| Compound | Symmetry | Case | Theory | Surface energy γ [J/m²] |
|---|---|---|---|---|
| IrGe2 | Fm-3m | (3 3 1) slab | r²SCAN | 1.03 |
| Mg14AlSn | P-6m2 | (10-10) slab | r²SCAN | 0.66 |
| BaSr2O3 | Fddd | (1 0 2) slab | r²SCAN | 0.63 |
| V2MnSi6 | C222 | (0 0 1) slab | r²SCAN | 1.84 |
| BaAl2SiS6 | P1 | (110) surface | r²SCAN | 0.53 |
| Ti5Sn | P21/m | (0 0 1) slab | r²SCAN | 1.52 |
| Rb2Te5 | C2/m | (1 0 0) slab | r²SCAN+rVV10 | 0.28 |
| TbMg2 Laves phase | - | (10-11) slab | r²SCAN | 0.99 |